## PtPd5La6 [Immm]
r2SCAN results
permittivity at 633 nm (ε1): 5.2
permittivity at 633 nm (ε2): 18